tetragonal RbNaMg$_{2}$Bi$_{2}$ in P4mm, no. 99, substitutional Be impurity at the Mg site, 1 of 8 replaced
functional: PET-OMat-S (machine-learned potential)
substitutional energy: 1.56 eV

Sr$_{5}$Sn$_{2}$, film with its surfaces parallel to the (001) planes, roughly 8 Å in thickness, outermost Sn sites occupied by In
functional: HSEsol
computed band gap: 0.00 eV

trigonal HfZr$_{3}$C$_{2}$ in P$\bar{3}$m1, no. 164, substitutional P impurity at the C site (next to 6 Zr), 1 of 12 replaced
functional: PBEsol
remark: doubtful: the average over energy may be far from the value at the Fermi level itself, and can even change the other way
D(E) averaged from about 0.4 eV below to about 0.4 eV above E$_{F}$: 0.816 states/eV per atom

tetragonal Sr$_{5}$Ge$_{2}$Si in I4/mcm, no. 140, substitutional Ga impurity at the Si site, 1 of 4 replaced
functional: PBEsol
remark: doubtful: it relaxed to a cell whose proportions differ from the given one's by over 8%
D(E) averaged from about 0.4 eV below to about 0.4 eV above E$_{F}$: 0.622 states/eV per atom

rhombohedral InAl$_{2}$BAs$_{4}$ in R3m, no. 160, neutral As antisite on the Al site (site 2 of 2), 32-atom simulation cell
functional: MS-B86bl
remark: doubtful
net μ$_{spin}$ per cell: 0.222 μB
largest atomic spin magnetic moment: 0.032 μB

monoclinic LaCoC$_{2}$ in Cc, no. 9, substitutional Ni impurity at the Co site, 1 of 8 replaced
functional: LDA
remark: doubtful: it includes the strain energy of another functional's geometry
substitutional energy: -0.02 eV

rhombohedral In$_{3}$AlO$_{6}$ in R$\bar{3}$, no. 148, substitutional Zn impurity at the Al site (site 1 of 2), 1 of 4 replaced
functional: DD-r2SCANH
computed width of the largest electronic gap close to E$_{F}$: 2.920 eV
computed energy of the lowest unoccupied state relative to the highest occupied state: 0.000 eV
net μ$_{spin}$ per cell: 1 μB
largest atomic spin magnetic moment: 0.110 μB

MgSn$_{3}$O$_{4}$, neutral Mg monovacancy in a sheet, 32-atom simulation cell
functional: SCAN+rVV10
net μ$_{spin}$ per cell: 2 μB
largest atomic spin magnetic moment: 0.288 μB

tetragonal Ba$_{2}$Y$_{2}$Bi$_{2}$S (1 0 0) in I4/mmm, no. 139, 12.9 Å slab
functional: HSE12s
remark: doubtful: it includes the strain energy of another functional's geometry
surface energy σ: 0.56 J/m2

L12 TiPt$_{3}$ in Pm$\bar{3}$m, no. 221, substitutional Re impurity at the Pt site, 1 of 24 replaced
functional: r²SCAN
a: 3.918 Å
mean dopant-site bond length (CN = 12): 2.741 Å
ΔV$_{atom}$/V$_{atom}$: -0.254 %

Lu2ScCuO6 in P-1
functional: HSE06
computed band gap: 2.07 eV

triclinic In$_{4}$Al$_{7}$GeP$_{12}$ in P1, no. 1, near pair
functional: r2SCANh
remark: doubtful: it includes the strain energy of another functional's geometry
pair interaction energy E$_{int}$ (negative values indicate attraction): -0.326 eV